formula; space group; functional; remark; result
cubic MgHfFe₄; F4̄3m, No. 216; r2SCAN; -; "permittivity at 633 nm (ε1) -2.6; permittivity at 633 nm (ε2) 20"
trigonal WMo₂Te₄S₂; P3m1, No. 156; r2SCAN+rVV10; -; density 7.45 g/cm³
monoclinic Cs₂RbCrO₄; C2, No. 5; r2SCAN+U; -; "electrons per atom (filled shells, O 2p) 5.0; band centre from the valence band top (filled shells, O 2p) -3.86 eV"
tetragonal ScMg₃Cu₄; P4/mmm, No. 123; r2SCAN; -; "mean Bader basin volume (Sc) 11.2 Å³; mean Bader basin volume (Mg) 6.0 Å³; mean Bader basin volume (Cu) 24.1 Å³"
monoclinic MnNiSb₄; P2/m, No. 10; r2SCAN; -; "mean Bader charge (Mn) 0.53 e; mean Bader charge (Ni) -0.25 e; mean Bader charge (Sb) -0.07 e"
rhombohedral AuCrF₆; R3̄, No. 148; r2SCAN+U; -; "elastic constant (C11) 76.3 GPa; elastic constant (C12) 15.0 GPa; elastic constant (C13) 41.9 GPa; elastic constant (C33) 90.3 GPa; elastic constant (C44) 50.8 GPa; elastic constant (C14) -23.7 GPa"
orthorhombic Hg(HF₂)₂; Fddd, No. 70; r2SCAN; -; "calculated least direct gap 3.43 eV; calculated band gap with spin-orbit coupling 3.04 eV"
monoclinic Sr₃Au₄Bi₂; C2/m, No. 12; r2SCAN+rVV10; metallic, and in good metals electrons carry most of the heat; "bulk over shear modulus 2.28; longitudinal sound speed 2.94 km/s; transverse sound speed 1.55 km/s; mean sound speed 1.73 km/s; Debye temperature 170 K; minimum lattice thermal conductivity 0.37 W/(m K)"
tetragonal Ni₆Pd₂Pt; P4₂/mnm, No. 136; r2SCAN; -; "resistivity times mean free path along worst axis 9.78 ×10⁻¹⁶ Ω m²; spin polarisation of current 57 %"
monoclinic Rb₂YNpSe₄; P2/m, No. 10; HSE06; -; calculated least direct gap 1.60 eV
monoclinic Y₃Te₂Se₂; C2/m, No. 12; r2SCAN+rVV10; -; formation energy -1.9 eV per atom
tetragonal Ti₅Ni₄Zn; P4/mmm, No. 123; r2SCAN; -; net magnetic moment 0.0 μB per atom